monoclinic W2PO8F [No. 5] | HSE06+D3 | formation enthalpy -2.17 eV/atom